Calculated properties

Calculations on ZrAuCl6 (P-1) (-2% biaxial strain in the (010) plane) with optB88-vdW yield a volume per atom of 25 Å3/atom.

Calculations on B19 MoRh (under uniaxial strain of +2.4% in the [010] direction, other dimensions fixed) with hybrid DFT (HSE06) yield a theoretical VBM–CBM gap of 0.0 eV. When unstrained MoRh (phase not stated) is measured, the band gap is 0 eV (a metal, no gap).

Calculations on CuAuAl2O4 (P-6m2) (m/n superlattice, m = 1, n = 1) with DFT (r2SCAN) yield an E_f of -2.2 eV atom⁻¹.

With DFT (r2SCAN), we obtain for MoP (molybdenum phosphide) (P-6m2) (-2% (11-20) biaxial strain) a lattice parameter along the a axis of 3.202 Å, a cell parameter along the c axis of 3.116 Å, a calculated density of 7.484 g/cm3, an average nearest-neighbor distance of 2.420 Å, a shortest P nearest-neighbour distance of 2.420 Å and a maximum distance from P to its first-shell neighbors of 2.436 Å. Measurements on unstrained MoP (hP2, P-6m2) find a = 3.23 Å. Measurements on unstrained MoP (hexagonal, P-6m2) find a density of 7.34 g/cm³ (298 K).

With DFT (PBEsol), we obtain for GaAsO4 (gallium arsenate) (I-4) an average electron effective mass of 0.52 m_0.

With DFT (LDA), we obtain for Hg4Te3S (P-43m) (remark: doubtful: it includes the strain energy of another functional's geometry) an E_f of -0.2 eV atom⁻¹.

With DFT (LDA), we obtain for TiSi (titanium monosilicide) (Cmcm) a density of states N(E) averaged over approximately E_F ± 0.4 eV of 0.438 states/eV per atom.

With DFT (LDA), we obtain for WIr5 (Cmmm) a density of states N(E) averaged over approximately E_F ± 0.2 eV of 0.659 states/eV per atom.